Computed values

1. hexagonal ordered Rb₂.₅K₀.₅Bi (space group P6̄m2, no. 187): r2SCAN+rVV10 electron density of states mass 0.11 m_e, effective density of conduction states at 300 K 9.1e+17 per cm³, distance to the next conduction band 2.00 eV, hole mass 2.9 m_e, hole density of states mass 6.9 m_e, effective density of valence states at 300 K 4.5e+20 per cm³
2. monoclinic CaO₈V₃ (space group C2/m, no. 12): r2SCAN+U energy above hull 16 meV/atom, density 3.34 g/cm³